Simulation summary

Au₂GaInO₄ in Pmma
functional: r2SCAN
min. optical phonon freq. at Γ (imag. as negative): 38.83 cm^-1
lattice thermal conductivity at 300 K, averaged over x, y and z: 12.35 W/m-K
average lattice thermal conductivity of the isotopically pure crystal at 300 K: 12.37 W/m-K

LuZr3Al8 in P3m1
functional: r2SCAN
phonon-limited basal-plane resistivity at 300 K: 30.28 micro-ohm cm
ρc (phonon-limited, 300 K): 34.12 micro-ohm cm
dimensionless electron–phonon coupling λel-ph: 0.170
mean free path of electrons at 300 K: 9.239 nm

Al₃Ni₂W in P4/mmm
functional: PBEsol
min. optical phonon freq. at Γ (imag. as negative): 93.08 cm^-1

Ti3CoIr2Al6 in Cmmm, at 20 GPa
functional: PBEsol
DOS near EF (about ±0.4 eV): 0.583 states/eV per atom